Computed values

Crystal, Space group, Theory, Result
triclinic K3Nd(C2O4)3·3H2O, #2, r2SCAN+rVV10 shifted to the HSE06 gap, refractive index at long wavelengths 1.58; electronic permittivity 2.50; refractive index at 589 nm 1.60; birefringence at long wavelengths 0.135; birefringence at 589 nm 0.144; Abbe number 53
rhombohedral ScMg8Au6, #148, r2SCAN meta-GGA, mean Bader basin volume (Sc) 11.8 Å³; mean Bader basin volume (Mg) 6.9 Å³; mean Bader basin volume (Au) 39.2 Å³
rhombohedral BaSrIn2Cl6, #146, r2SCAN+rVV10, mean Bader basin volume (Ba) 28.1 Å³; mean Bader basin volume (Sr) 19.8 Å³; mean Bader basin volume (In) 32.0 Å³; mean Bader basin volume (Cl) 33.1 Å³
hexagonal Hf3Ti3CoTe2, #189, r2SCAN meta-GGA, states at the Fermi level per eV per atom of its element (Hf 5d) 0.59; states at the Fermi level per eV per atom of its element (Ti 3d) 0.86; states at the Fermi level per eV per atom of its element (Co 3d) 0.55; states at the Fermi level per eV per atom of its element (Te 5s) 0.009; states at the Fermi level per eV per atom of its element (Te 5p) 0.030